When a neutral O vacancy in Y3InO6 (P1) is calculated with DFT (r2SCAN), the vacancy-induced Δμ_tot is 0.00 Bohr magnetons.
When a neutral Zn vacancy in AgZnInTe3 (Cm) is calculated with DFT (r2SCAN), the vacancy-induced Δμ_tot is 0.00 Bohr magnetons.